Computed values

Sc2HfRu3(101) surface in P4/mmm, No. 123, film thickness 12.1 Å
functional: rev-vdW-DF2
workfunction: 3.81 eV

BaPtGaSnGe in Aem2, No. 39
functional: HSE12s
volume: 23.4 Å^3/atom